{"compound": "MgZnPb4Sn2Se4S4", "space_group": "Pm", "method": "r2SCAN", "remark": "doubtful: it includes the strain energy of another functional's geometry", "mixing energy relative to MgPb2SnSe2S2 and ZnPb2SnSe2S2 in the P21/m structure [meV atom⁻¹]": 14.74}